With r2SCAN, we obtain for Ba8Sr7TcO2(O2)15 (No. 1) (remark: the magnetic order is undecided) a magnetic moment of 0.06 μB/atom. With r2SCAN, we obtain for Y2CoAl4Ge2 (No. 139) a magnetic moment of 0.00 μB/atom. With r2SCAN, we obtain for La12Ni6Zn (Im-3) a magnetic moment of 0.00 μB/atom. With r2SCAN, we obtain for Y2ZrN3 (I4/mmm) a magnetic moment of 0.00 μB/atom. With PBEsol, we obtain for La2N (No. 166) a magnetic moment of 0.00 μB/atom. Calculations on CaBi2Te4 (No. 166) with HSE06+D3 yield a magnetic moment of 0.00 μB/atom. Calculations on Hg8Se7S (No. 216) with r2SCAN yield a magnetic moment of 0.00 μB/atom. With r²SCAN+rVV10, we obtain for BiGeTe3 (No. 162) a magnetic moment of 0.00 μB/atom. Calculations on BaIn2O4 (No. 14) with r2SCAN yield a magnetic moment of 0.00 μB/atom. Calculations on Sc3S2 (R-3m) with r2SCAN yield a magnetic moment of 0.17 μB/atom. With HSE06, we obtain for Mn2O(BO3) (No. 14) a magnetic moment of 0.00 μB/atom. With HSE06, we obtain for Ba8La15SbO32 (No. 166) a magnetic moment of 0.00 μB/atom.